DFT results

Crystal & Space group & Method & V/N [A^3/atom] \\
\hline
monoclinic Ti3Se2S4 & C2/m, no. 12 & rVV10 & 20.6 \\